Within DFT (PBEsol), SrH₂PbO₂Cl₂ (Cm) is found to have a transverse speed of sound in a polycrystal of 1.543 km/s and an elastic Debye temperature of 199.6 K.
Within HLE16, GaNH2 (P3m1) is found to have a computed smallest direct gap of 4.735 eV.
Y3Ir2Au (P4/mmm) was studied in r2SCAN meta-GGA, where its formation energy equals -0.91 eV per atom.
ZrHfBa₂O₆ (Fm3̄m) (20 GPa) was studied in DFT-LDA, where its computed smallest direct gap equals 3.424 eV.
Within DFT (PBEsol), Sn₅Te (C2/m) is found to have a lowest optical phonon at the zone centre (negative if imaginary) of 14.81 cm⁻¹.
Within DFT (PBEsol), LaCu3Si (P4mm) is found to have a density of states within about 0.2 eV of the Fermi level of 0.597 states/eV per atom, a shear modulus (Hill average) of 41.00 GPa, a Young's modulus (Hill average) of 109.0 GPa, an elastic constant C11 of 185.6 GPa, an elastic constant C12 of 47.06 GPa and an elastic constant C13 of 81.55 GPa.
Within DFT (PBEsol), W₂RuTiN₄ (Amm2) is found to have a computed band gap of 0.00 eV.
Within DFT (PBEsol), ZnTe (shear strain of +3% between the [001] and [110] directions) (remark: doubtful) is found to have a static dielectric constant of 11.5. In experiments on unstrained ZnTe (zincblende, F-43m), the static permittivity is 10.1 (single crystal, clamped).